DFT results

A neutral N monovacancy (VN) (site 2 of 2) in Hf8Ga2C3N3 [P-3m1] (48 atoms per supercell, pure elements as reference) was studied in GGA-PBEsol, where its formation energy equals 4.26 eV. Neutral antisite Ga on the In sublattice (GaIn) (next to 4 P) in In3GaP2Sb2 [R3m] (32 atoms per supercell, pure elements as reference) was studied in MACE-MPA-0 (machine-learned potential), where its formation energy equals -0.01 eV. A neutral Cu-on-Pd antisite (site 2 of 4) in Pd9CuIn2 [P4/mmm] (24-atom cell, from the pure elements) was studied in rVV10 (remark: doubtful: it includes the strain energy of another functional's geometry), where its formation energy equals 0.09 eV. Within MACE-MPA-0 (machine-learned potential), a neutral O interstitial in Mg5Zn2In [Fmmm] (32-atom cell, from the pure elements) is found to have a formation energy of -4.37 eV. A neutral Co monovacancy (VCo) (site 1 of 2) in MoRu7Co2 [Cm] (30 atoms per supercell, pure elements as reference) was studied in optPBE-vdW (remark: doubtful: it includes the strain energy of another functional's geometry), where its formation energy equals 2.16 eV. Within MACE-MPA-0 (machine-learned potential), a neutral As self-interstitial (As_{i}) in Ga2PAs [P1] (32 atoms per supercell, pure elements as reference) is found to have a formation energy of 3.04 eV. A neutral P monovacancy (v_{P}) in HfV2P [Cmcm] (24 atoms per supercell, pure elements as reference) was studied in r²SCAN+SOC (remark: doubtful: it includes the strain energy of another functional's geometry), where its formation energy equals 5.64 eV. Within r²SCAN+rVV10, a neutral In vacancy in Ti4InGeC2 [P-6m2] (32-atom cell, from the pure elements) is found to have a formation energy of 2.65 eV. Within HSE, a neutral Zn-on-Si antisite (site 2 of 3) in Ru6ZnSi5 [C2/m] (24-atom cell, from the pure elements) (remark: doubtful: it includes the strain energy of another functional's geometry) is found to have a formation energy of 1.39 eV. Neutral antisite Ga on the Ag sublattice (GaAg) (site 2 of 4) in Sr2Ag5Ga3 [P-4m2] (30 atoms per supercell, pure elements as reference) was studied in DFT-LDA (remark: doubtful: it includes the strain energy of another functional's geometry), where its formation energy equals -0.31 eV. Neutral antisite Ge on the Ni sublattice (GeNi) in LaNiRuGe2 [I-4m2] (25 atoms per supercell, pure elements as reference) was studied in HSE (remark: doubtful: it includes the strain energy of another functional's geometry), where its formation energy equals 1.86 eV. A neutral Sn self-interstitial (Sn_{i}) in CaSnN2 [I-42d] (32 atoms per supercell, pure elements as reference) was studied in r²SCAN, where its formation energy equals 5.62 eV. Within HSE06+D3(BJ), a neutral Sb-on-Se antisite (site 1 of 4) in Sb6S2Se4Te3 [P1] (30-atom cell, from the pure elements) (remark: doubtful: it includes the strain energy of another functional's geometry) is found to have a formation energy of 0.80 eV. Within SCAN, a neutral Rb monovacancy (VRb) in ferroelectric RbH2PO4 (32 atoms per supercell, pure elements as reference) (remark: doubtful: it includes the strain energy of another functional's geometry) is found to have a formation energy of 5.93 eV. Within DFT-LDA, neutral antisite S on the P sublattice (SP) in CuPS [Pnma] (24 atoms per supercell, pure elements as reference) (remark: doubtful: it includes the strain energy of another functional's geometry) is found to have a formation energy of 0.85 eV. A neutral F interstitial defect (F_{i}) in Cd2HgZnS4 [P1] (32 atoms per supercell, pure elements as reference) was studied in MS1 (remark: doubtful: it includes the strain energy of another functional's geometry), where its formation energy equals -1.09 eV.